compound	space group	method	calculated band gap E$_g$ [eV]
monoclinic Ca$_2$Rh$_3$O$_8$	C2/m	HSE06	1.57
trigonal Ba$_3$Bi$_2$CdO$_9$	P$\bar{3}$m1	HSE06	0.00